Calculated properties

DFT-LDA predicts that layered hexagonal (held flat) GaN with Zn on 12.5% of the cation sites and Ge on 12.5% of the cation sites (stress-free, one quasi-random Ga36Zn6Ge6N48 cell) (remark: not checked against measurements) has a total energy difference with respect to the wurtzite phase of 443.2 meV per formula unit.
r2SCAN+rVV10 gives zinc blende AlN with B on 4.17% of the cation sites and La on 4.17% of the cation sites (stress-free, one quasi-random Al44B2La2N48 cell) (remark: not checked against measurements) a total energy difference with respect to the wurtzite phase of 51.7 meV per formula unit.
GGA-PBEsol gives rock salt ZnO with Al on 4.17% of the cation sites and compensating vacancies on 2.08% of the cation sites (stress-free, one quasi-random Zn45Al2O48 cell) (remark: the same calculation in r2SCAN+rVV10 missed its lab check) a total energy difference with respect to the wurtzite phase of 189.0 meV per formula unit.
r2SCAN+rVV10 predicts that Ga/La co-substituted AlN in the layered hexagonal phase, kept flat, with cation-site fractions of 16.7% and 16.7%, respectively (fully relaxed, single Al32Ga8La8N48 SQS) (remark: not checked against measurements) has a total energy difference with respect to the wurtzite phase of 343.1 meV per formula unit.
r2SCAN+rVV10 predicts that NaCl-type ZnO with 16.7% Li and 16.7% Al substitution on the cation sublattice (fully relaxed, single Zn32Li8Al8O48 SQS) (remark: this method missed its lab check) has a total energy difference with respect to the wurtzite phase of 29.9 meV per formula unit.
HSE06 on r2SCAN+rVV10 geometries predicts that Co-doped zinc-blende ZnO (4.17% of cations replaced) (fully relaxed, single Zn46Co2O48 SQS) (remark: not checked against measurements; a structure has almost no gap, so the k-mesh may be too coarse) has a total energy difference with respect to the wurtzite phase of 22.7 meV per formula unit.
r2SCAN+rVV10 predicts that layered hexagonal ZnO with In donors on 12.5% of the cation sublattice and compensating metal-site vacancies on 6.25% of it, flat layers imposed (fully relaxed, single Zn39In6O48 SQS) (remark: not checked against measurements) has a total energy difference with respect to the wurtzite phase of 53.1 meV per formula unit.
GGA-PBEsol predicts that Ca/Zr co-substituted Al0.75Sc0.25N in the layered hexagonal phase, kept flat, with cation-site fractions of 8.33% and 8.33%, respectively (fully relaxed, single Al28Sc12Zr4Ca4N48 SQS) (remark: not checked against measurements) has a total energy difference with respect to the wurtzite phase of 45.4 meV per formula unit.
r2SCAN meta-GGA gives Zn/Sn co-doped zinc-blende AlN (4.17% Zn and 4.17% Sn, as fractions of cation sites) (fully relaxed, single Al44Zn2Sn2N48 SQS) (remark: not checked against measurements) a total energy difference with respect to the wurtzite phase of 51.1 meV per formula unit.
r2SCAN+rVV10 predicts that Zn/Hf co-substituted Al0.75Sc0.25N in the layered hexagonal phase, kept flat, with cation-site fractions of 8.33% and 8.33%, respectively (fully relaxed, single Al28Sc12Hf4Zn4N48 SQS) (remark: not checked against measurements) has a total energy difference with respect to the wurtzite phase of 76.1 meV per formula unit.
r2SCAN+rVV10 predicts that rock salt GaN with Zn on 16.7% of the cation sites and Sn on 16.7% of the cation sites (stress-free, one quasi-random Ga32Zn8Sn8N48 cell) (remark: this method missed its lab check) has a total energy difference with respect to the wurtzite phase of 688.1 meV per formula unit.
r2SCAN meta-GGA predicts that NaCl-type GaN with 16.7% Be and 16.7% Ti substitution on the cation sublattice (fully relaxed, single Ga32Be8Ti8N48 SQS) (remark: the same calculation in r2SCAN+rVV10 missed its lab check) has a total energy difference with respect to the wurtzite phase of 654.6 meV per formula unit.